Simulation summary

DFT (r2SCAN) run on macedonite (TiPbO₃), Mo_Ti (remark: the spin is unsure) finished: number of unpaired spins in charge state +2 = 0.0, number of unpaired spins in charge state +1 = 1, number of unpaired spins in charge state 0 = 2, local magnetic moment on the Mo atom in charge state +1, within its PAW sphere = 0.72 μB, local magnetic moment on the Mo atom in charge state 0, within its PAW sphere = 1.40 μB
DFT (r2SCAN) run on wurtzite BeO, Si_Be finished: number of unpaired spins in charge state +2 = 0.0, number of unpaired spins in charge state 0 = 0.0, number of unpaired spins in charge state -2 = 0.0, number of unpaired spins in charge state -3 = 1, number of unpaired spins in charge state -4 = 0.0, local magnetic moment on the Si atom in charge state -3, within its PAW sphere = 0.27 μB
r2SCAN+rVV10 run on ordered GeSe₀.₇₅S₀.₂₅ (P1̄), Zr_Ge, ordered alloy, Wyckoff 2i, site coordination 1 S + 2 Se, d_avg = 2.53 Å (remark: a lower state may be missing; the spin is unsure) finished: number of unpaired spins in charge state +2 = 0.0, number of unpaired spins in charge state +1 = 1, number of unpaired spins in charge state 0 = 2, local magnetic moment on the Zr atom in charge state +1, within its PAW sphere = 0.54 μB, local magnetic moment on the Zr atom in charge state 0, within its PAW sphere = 0.82 μB
DFT (r2SCAN) run on Al₃YN₄ (Cm), Fe_Al, atomically ordered alloy, substitution at the 2a Wyckoff site, 4 neighbouring N atoms, average site–N distance 1.96 Å finished: number of unpaired spins in charge state +3 = 2, number of unpaired spins in charge state +2 = 3, number of unpaired spins in charge state +1 = 4, number of unpaired spins in charge state 0 = 5, number of unpaired spins in charge state -1 = 4, local magnetic moment on the Fe atom in charge state +3, within its PAW sphere = 1.45 μB
DFT (r2SCAN) run on B4 ZnO, Rh_Zn (remark: the spin is unsure) finished: number of unpaired spins in charge state +3 = 0.0, number of unpaired spins in charge state +2 = 1, number of unpaired spins in charge state 0 = 3, local magnetic moment on the Rh atom in charge state +2, within its PAW sphere = 0.64 μB, local magnetic moment on the Rh atom in charge state 0, within its PAW sphere = 2.25 μB
DFT (r2SCAN) run on ZrO2 (P42/nmc), interstitial Cu (remark: the spin is unsure; a lower state may be missing) finished: number of unpaired spins in charge state +2 = 1, number of unpaired spins in charge state +1 = 0.0, number of unpaired spins in charge state -1 = 0.0, local magnetic moment on the Cu atom in charge state +2, within its PAW sphere = 0.54 μB
DFT (r2SCAN) run on α-Si₃N₄, Taᵢ (remark: the spin is unsure; a lower state may be missing) finished: number of unpaired spins in charge state +4 = 1, number of unpaired spins in charge state +3 = 2, number of unpaired spins in charge state +2 = 1, number of unpaired spins in charge state +1 = 0.0, number of unpaired spins in charge state -1 = 0.0, number of unpaired spins in charge state -2 = 1
DFT (r2SCAN) run on sphalerite ZnSe, Ta_Zn (remark: the spin is unsure) finished: number of unpaired spins in charge state +3 = 0.0, number of unpaired spins in charge state +2 = 1, number of unpaired spins in charge state +1 = 2, local magnetic moment on the Ta atom in charge state +2, within its PAW sphere = 0.68 μB, local magnetic moment on the Ta atom in charge state +1, within its PAW sphere = 1.31 μB